calcite CaCO3 (R-3c) | r2SCAN | constant-volume specific heat capacity at 298 K 0.792 kJ/(kg K)